SrInGeH (space group P3m1) was studied in r2SCAN+rVV10, where its volume per atom equals 21.5 Å³ per atom.

Within r²SCAN, Pt₃CuAl (space group Cmmm) is found to have a volume per atom of 14.2 Å³ per atom.

YBiMgSe₄ (space group P2/m) was studied in r2SCAN+rVV10, where its volume per atom equals 26.1 Å³ per atom.

Within r2SCAN+rVV10, Sc₂Te₅O₁₃ (space group P1̄) is found to have a volume per atom of 14.0 Å³ per atom.

Zr₃Co₈Cu (space group R3̄m) was studied in r²SCAN, where its volume per atom equals 13.4 Å³ per atom.

Within r2SCAN+U, Li₂CoSi₄O₁₀ (space group P2₁2₁2₁) is found to have a volume per atom of 13.5 Å³ per atom.

Ag₂BeSnS₄ (space group I4̄) was studied in r2SCAN+rVV10, where its volume per atom equals 20.9 Å³ per atom.

Within r2SCAN+U, Ba₂GdMoO₆ (space group C2/m) is found to have a volume per atom of 15.2 Å³ per atom.

Within r²SCAN, Hf3Fe8Sn (space group R3m) is found to have a volume per atom of 14.4 Å³ per atom.

Within r²SCAN, GdMg₂Sn (space group I4/mmm) is found to have a volume per atom of 25.6 Å³ per atom.

FeCo₄Al₃ (space group P4/mmm) was studied in r²SCAN, where its volume per atom equals 11.4 Å³ per atom.

Ta₂GaP (space group P6₃/mmc) (without spin polarization) was studied in r²SCAN, where its volume per atom equals 16.9 Å³ per atom.

Y4C5 (space group Pbam) was studied in r²SCAN, where its volume per atom equals 16.1 Å³ per atom.

ZnBeSe2 (space group I-42d) was studied in r2SCAN+rVV10, where its volume per atom equals 19.6 Å³ per atom.

VFe₂Be (space group Fm3̄m) was studied in r²SCAN, where its volume per atom equals 10.2 Å³ per atom.

Ni₅P (space group C2/m) was studied in r²SCAN, where its volume per atom equals 10.5 Å³ per atom.

YIr₂Si (space group P6₃/mmc) was studied in r2SCAN+rVV10, where its volume per atom equals 16.6 Å³ per atom.

Li2BaAs (space group Pmmn) was studied in r2SCAN+rVV10, where its volume per atom equals 24.1 Å³ per atom.

Fe₃AlC (space group R3̄m) was studied in r²SCAN, where its volume per atom equals 11.1 Å³ per atom.

Cu₈TlAl₂₇As₁₈Se₁₈ (space group P4̄m2) was studied in HSEsol, where its volume per atom equals 22.3 Å³ per atom.

GdTiSbO₆ (space group Pna2₁) was studied in HSE, where its volume per atom equals 11.9 Å³ per atom.

Within r2SCANh, Bi₇GaTi₁₆O₄₄ (space group P1) is found to have a volume per atom of 12.1 Å³ per atom.

CrSnS₃ (space group R3̄) was studied in r2SCAN+rVV10, where its volume per atom equals 20.9 Å³ per atom.

Within r²SCAN, Ba₂NbO₄ (space group I4/mmm) is found to have a volume per atom of 16.1 Å³ per atom.

Within r2SCAN+rVV10, KCuIn₂Se₄ (space group Cmcm) is found to have a volume per atom of 24.4 Å³ per atom.

Within r2SCAN+rVV10, Ba₃Ag₂S₄ (space group C2/m) is found to have a volume per atom of 26.2 Å³ per atom.

Within r²SCAN, Ba₂NF (space group R3̄m) is found to have a volume per atom of 23.0 Å³ per atom.

Within r²SCAN, SmNiIn (space group P-62m) is found to have a volume per atom of 20.8 Å³ per atom.

Ca₈Tm₄CuGa₄Se₂₀ (space group P1) (without spin polarization) was studied in r2SCAN+rVV10, where its volume per atom equals 24.2 Å³ per atom.

Ni₃GeTe₂ (space group P6₃/mmc) was studied in r2SCAN+rVV10, where its volume per atom equals 18.1 Å³ per atom.

Within r2SCAN+rVV10, MgZnS2 (space group Pna21) is found to have a volume per atom of 20.9 Å³ per atom.

Within r²SCAN, Nb₁₀C₇ (space group C2/m) is found to have a volume per atom of 13.0 Å³ per atom.